compound; functional; TS Ti···Cl distance (bond cleavage) [Å]; transition-state imaginary-mode wavenumber with immobile slab atoms, sign dropped [cm-1]; net QTAIM charge on the adsorbate in the transition state [e]; zero-point energy correction to the forward activation energy [eV]
reaction TiCpCl2* → TiCpCl* + Cl* on N/Ti-terminated TiN(100); rev-vdW-DF2; 3.53; 56; -0.51; -0.02